First-principles data

At the harmonic transition-state theory on rev-vdW-DF2 level, the reaction Rh(C2H4)2(acac)* → Rh(C2H4)2* + acac* on Rh(211) precovered with 1.7 acac per nm² (1.78 nm² cell, acac: acetylacetonate) (remark: this method missed its lab check on clean surfaces' barriers; a lower path may have been missed; DFT didn't follow the whole path; may be too fast, as any rise to the separated fragments isn't counted) shows a log10 of the forward rate constant in s⁻¹ (200 °C) of 9.5, a log10 of the forward rate constant in s⁻¹ (300 °C) of 10.4 and a log10 of the forward rate constant in s⁻¹ (400 °C) of 11.0.
At the harmonic transition-state theory on r2SCAN+rVV10//rev-vdW-DF2 level, the reaction Hf(Cp)* → Hf(cyclo[CCHCHCHCH])* + H* on Hf/N-terminated HfN(100) (remark: the same calculation in rev-vdW-DF2 missed its lab check on barriers) shows a log10 of the forward rate constant in s⁻¹ (200 °C) of 1.8, a log10 of the forward rate constant in s⁻¹ (300 °C) of 3.6, a log10 of the forward rate constant in s⁻¹ (400 °C) of 4.9 and a log10 of the backward rate constant in s⁻¹ (300 °C, per site at unit coverages) of 0.0.
At the harmonic transition-state theory on optB88-vdW//rev-vdW-DF2 level, the reaction Zr(C2H4)Br3* → ZrBr3* + C2H4* on Al-terminated D023-ZrAl3(110) (remark: the same calculation in rev-vdW-DF2 missed its lab check on barriers) shows a log10 of the forward rate constant in s⁻¹ (200 °C) of 4.5, a log10 of the forward rate constant in s⁻¹ (300 °C) of 6.0, a log10 of the forward rate constant in s⁻¹ (400 °C) of 7.1 and a log10 of the backward rate constant in s⁻¹ (300 °C, per site at unit coverages) of 9.5.
According to harmonic transition-state theory on rev-vdW-DF2, *MoO2I2 → *MoO2I + *I on Mo(321) predosed with silicon to 5.4 atoms nm⁻² (periodic surface cell of 1.11 square nanometres) (remark: this method missed its lab check on clean surfaces' barriers; it may split as it lands; may be too fast, as any rise to the separated fragments isn't counted) has a log10 of the forward rate constant in s⁻¹ (200 °C) of 9.6, a log10 of the forward rate constant in s⁻¹ (300 °C) of 10.1 and a log10 of the forward rate constant in s⁻¹ (400 °C) of 10.5.
According to harmonic transition-state theory on RPBE//rev-vdW-DF2, the reaction Si2Cl6* → SiCl2SiCl3* + Cl* on Ni/Si-terminated NiSi(111) precovered with 0.6 iPr-dad per nm² (1.54 nm² cell, iPr-dad: 1,4-diisopropyl-1,4-diazabutadiene) (remark: may be too fast, as any rise to the separated fragments isn't counted; the reactant is unbound in this method, so this means little) has a log10 of the forward rate constant in s⁻¹ (200 °C) of 1.7, a log10 of the forward rate constant in s⁻¹ (300 °C) of 3.6 and a log10 of the forward rate constant in s⁻¹ (400 °C) of 5.0.
At the harmonic transition-state theory on optB88-vdW//rev-vdW-DF2 level, the splitting of Si3H8* into SiH3SiH2* and SiH3* on the silicon-terminated (111) face of CoSi2 already carrying 5.4 adsorbed cobalt atoms per square nanometer (periodic surface cell of 1.12 square nanometres) (remark: the same calculation in rev-vdW-DF2 missed its lab check on clean surfaces' barriers; a pose with a barely broken bond is lower; an adsorbed state may be short-lived; it may split as it lands; the program warned about an electronic state; the path may rise further; only an estimate, as no saddle converged) shows a log10 of the forward rate constant in s⁻¹ (200 °C) of 9.2, a log10 of the forward rate constant in s⁻¹ (300 °C) of 9.8 and a log10 of the forward rate constant in s⁻¹ (400 °C) of 10.3.
At the harmonic transition-state theory on RPBE//rev-vdW-DF2 level, the elementary step cyclo[CH(O)CHCHCHCH]* → cyclo[CCHCH(O)CHCH]* + H* on the Ir(100) surface shows a log10 of the forward rate constant in s⁻¹ (200 °C) of 4.6, a log10 of the forward rate constant in s⁻¹ (300 °C) of 6.2, a log10 of the forward rate constant in s⁻¹ (400 °C) of 7.2 and a log10 of the backward rate constant in s⁻¹ (300 °C, per site at unit coverages) of 8.1.
At the harmonic transition-state theory on optB88-vdW//rev-vdW-DF2 level, the elementary step Ru(CH3)(CO)2* + * → Ru(CO)2* + CH3* on Ru(0001) (remark: the same calculation in rev-vdW-DF2 missed its lab check on barriers; a ligand is bound by another atom than usual) shows a log10 of the forward rate constant in s⁻¹ (200 °C) of 8.4, a log10 of the forward rate constant in s⁻¹ (300 °C) of 9.0 and a log10 of the backward rate constant in s⁻¹ (300 °C, per site at unit coverages) of 7.0.
According to harmonic transition-state theory on RPBE//rev-vdW-DF2, the reaction Ru(acac)3* → Ru(acac)2* + acac* on Al-terminated RuAl(100) precovered with 4.3 C2H5 per nm² (1.61 nm² cell, acac: acetylacetonate) (remark: a lower path may have been missed; only an estimate, as no saddle converged; may be too fast, as any rise to the separated fragments isn't counted; the reactant is unbound in this method, so this means little) has a log10 of the forward rate constant in s⁻¹ (200 °C) of -7.6, a log10 of the forward rate constant in s⁻¹ (300 °C) of -4.0 and a log10 of the forward rate constant in s⁻¹ (400 °C) of -1.5.
According to harmonic transition-state theory on RPBE//rev-vdW-DF2, the step with initial state cyclo[CCHCHCHCHCH]* and final state CHCHCHCHCHC* on Co (0001) has a log10 of the forward rate constant in s⁻¹ (200 °C) of 5.0, a log10 of the forward rate constant in s⁻¹ (300 °C) of 6.4, a log10 of the forward rate constant in s⁻¹ (400 °C) of 7.3 and a log10 of the backward rate constant in s⁻¹ (300 °C) of 7.4.
According to harmonic transition-state theory on RPBE//rev-vdW-DF2, the reaction Al(CH3CH(CH2)CH3)3* → Al(CH3CH(CH2)CH3)2* + CH3CH(CH2)CH3* on Al/Ni-terminated NiAl(110) precovered with 1.8 CH3CH(CH2)CH3 per nm² (1.64 nm² cell) (remark: an adsorbed state may be short-lived; may be too fast, as any rise to the separated fragments isn't counted; the reactant is unbound in this method, so this means little) has a log10 of the forward rate constant in s⁻¹ (200 °C) of 10.3, a log10 of the forward rate constant in s⁻¹ (300 °C) of 10.7 and a log10 of the forward rate constant in s⁻¹ (400 °C) of 10.9.
At the harmonic transition-state theory on rev-vdW-DF2 level, the reaction Ni(dmap)2* + H* → Ni(dmap)* + Hdmap* on Al-terminated Ni2Al3(10-11) (Hdmap: 1-dimethylamino-2-propanol, dmap: 1-dimethylamino-2-propoxide) (remark: this method missed its lab check on barriers; the barrier may be far too high, as the path may not begin at the reactant's lowest pose; an earlier saddle may be higher) shows a log10 of the forward rate constant in s⁻¹ (200 °C, per site at unit coverages) of -5.8, a log10 of the forward rate constant in s⁻¹ (300 °C, per site at unit coverages) of -2.4, a log10 of the forward rate constant in s⁻¹ (400 °C, per site at unit coverages) of 0.0 and a log10 of the backward rate constant in s⁻¹ (300 °C, per site at unit coverages) of 4.7.
According to harmonic transition-state theory on r2SCAN+rVV10//rev-vdW-DF2, the reaction CCC* → C2* + C* on Al/Cu-terminated θ-CuAl2(101) (remark: the same calculation in rev-vdW-DF2 missed its lab check on barriers; the surface itself rearranges) has a log10 of the forward rate constant in s⁻¹ (200 °C) of -3.1, a log10 of the forward rate constant in s⁻¹ (300 °C) of -0.2, a log10 of the forward rate constant in s⁻¹ (400 °C) of 1.7 and a log10 of the backward rate constant in s⁻¹ (300 °C, per site at unit coverages) of 3.6.
According to harmonic transition-state theory on r2SCAN+rVV10//rev-vdW-DF2, the reaction Ti(N(CH3)2)3(Cp)* + H* → Ti(N(CH3)2)3* + CpH* on Si/Ti-terminated C54-TiSi2(131) (axes a < b < c) (remark: the same calculation in rev-vdW-DF2 missed its lab check on barriers; an adsorbate's ring lies on the surface, and has nearly left its metal; only an estimate, as no saddle converged) has a log10 of the forward rate constant in s⁻¹ (200 °C, per site at unit coverages) of 8.3, a log10 of the forward rate constant in s⁻¹ (300 °C, per site at unit coverages) of 8.9 and a log10 of the forward rate constant in s⁻¹ (400 °C, per site at unit coverages) of 9.4.
According to harmonic transition-state theory on optB88-vdW//rev-vdW-DF2, the reaction Ti(N(CH3)2)3Cp(NH)* → Ti(N(CH3)2)3(Cp)* + NH* on N/Ti-terminated TiN(100) (remark: the same calculation in rev-vdW-DF2 missed its lab check on barriers; a much lower path may exist) has a log10 of the forward rate constant in s⁻¹ (200 °C) of -3.5, a log10 of the forward rate constant in s⁻¹ (300 °C) of 0.0, a log10 of the forward rate constant in s⁻¹ (400 °C) of 2.4 and a log10 of the backward rate constant in s⁻¹ (300 °C, per site at unit coverages) of 5.6.
According to harmonic transition-state theory on RPBE//rev-vdW-DF2, the reaction SiI2N(CH3)2* → SiIN(CH3)2* + I* on Si-terminated HfSi(210) (axes b < c < a) (remark: no saddle, as the path falls straight to the products) has a log10 of the forward rate constant in s⁻¹ (200 °C) of 11.8, a log10 of the forward rate constant in s⁻¹ (300 °C) of 12.0, a log10 of the forward rate constant in s⁻¹ (400 °C) of 12.1 and a log10 of the backward rate constant in s⁻¹ (300 °C, per site at unit coverages) of 10.7.